DFT results

Q: What does r2SCAN+rVV10 give for a bilayer of WSiGeN4 (N-Si-N-W-N-Ge-N from the bottom) on WSi2N4 in AbBcBbA AbBcBbA stacking (sites lettered from the bottom, anions in capitals, strained to a common lattice) (remark: not checked against measurements)?
A: The energy relative to AbBcBbA BcCaCcB stacking is 67.52 meV per unit cell, the interlayer spacing between the facing atomic planes is 3.496 Å and the electrostatic potential step (vacuum above minus below) is -554.3 mV.

Q: What does LDA give for a WSi2N4 homobilayer, layers parallel, in the stacking midway between AbBcBbA BcCaCcB and AbBcBbA CaAbAaC (under -2% biaxial strain, stacking listed bottom to top, anions in uppercase) (remark: not checked against measurements)?
A: The energy relative to AbBcBbA BcCaCcB stacking is 8.09 meV per unit cell and the interlayer spacing between the facing atomic planes is 3.107 Å.

Task: estimate the rev-vdW-DF2 result for a bilayer of WSiGeN4 (N-Si-N-W-N-Ge-N from the bottom) in AbBcBbA AbBcBbA stacking (stacking notation starts at the bottom, capitals mark anions) (remark: not checked against measurements).
Answer: energy relative to AbBcBbA BcCaCcB stacking 57.85 meV per unit cell, interlayer spacing between the facing atomic planes 3.467 Å and electrostatic potential step (vacuum above minus below) -991.0 mV